1. a-InGaZnO₄ at a low density of 4.75 g/cm³, O atom (neighbours Zn at 2.00 Å (which has 4 O), In at 2.03 Å (6 O), In at 2.09 Å (5 O); 3.78 Å from the defect) at an O vacancy (charge 0; the missing O was bonded to 3 In; nearest metals In at 1.9 Å, In at 2.1 Å, In at 2.4 Å, Ga at 3.3 Å and Ga at 3.6 Å): r²SCAN ΔSCF (remark: not checked against measurements; a learned potential made the glass) O 1s chemical shift in binding energy, referenced to the average of all O sites in the defect-free film -0.93 eV